{"compound": "Sc-Mg-Ir-In compound Sc2MgIr4In", "space_group": "P4/mmm, #123", "method": "DFT-r2SCAN", "mean imaginary part of the interband dielectric function from 800 to 2500 nm": 23}
{"compound": "cesium titanium telluride (Cs3TiTe3)", "space_group": "C2/m, #12", "method": "r²SCAN+rVV10", "V_zz(Ti) [×10²¹ V/m²]": 5.86, "Ti quadrupolar asymmetry parameter η_Q": 0.83, "Ti NQCC (absolute value) [MHz]": 35.0, "highest zero-field quadrupole resonance frequency of the Ti nuclei [MHz]": 6.95}
{"compound": "Zr6C5O", "space_group": "C2/m, #12", "method": "DFT-r2SCAN", "modulus of rigidity (G) [GPa]": 173, "Young's modulus E [GPa]": 413, "Poisson's coefficient ν": 0.20, "density [g/cm³]": 6.68, "bulk modulus −V(∂P/∂V) [GPa]": 227, "A^U": 0.02}
{"compound": "Ba-Ag compound Ba4Ag3", "space_group": "R-3m, #166", "method": "DFT-r2SCAN", "ε_2 at 3 eV excluding the intraband (Drude) term": 7.2, "ε_2 at 5 eV excluding the intraband (Drude) term": 3.5}
{"compound": "Sr-Pd-Au-Ga compound SrPdAuGa2", "space_group": "I-4m2, #119", "method": "DFT-r2SCAN", "Fermi-level DOS including spin-orbit effects [per eV per atom]": 0.40}
{"compound": "manganese rhodium arsenide (Mn5Rh6As)", "space_group": "Immm, #71", "method": "DFT-r2SCAN", "computed band-gap energy [eV]": 0.0}
{"compound": "BaPd2BiAs", "space_group": "P21/m", "method": "DFT-r2SCAN", "reflectivity at 450 nm [%]": 28, "reflectivity at 550 nm [%]": 43, "reflectivity at 633 nm [%]": 54, "reflectivity at 650 nm [%]": 56}
{"compound": "Tl2Cr2TeS6", "space_group": "C2/m", "method": "DFT-r2SCAN", "6s orbital population per Tl atom (occupied states)": 1.8, "occupied Tl 6s band centre relative to the VBM [eV]": -5.44, "6p orbital population per Tl atom (occupied states)": 0.9, "3d orbital population per Cr atom (occupied states)": 4.7, "occupied Cr 3d band centre relative to the VBM [eV]": -2.78, "5s orbital population per Te atom (occupied states)": 1.9}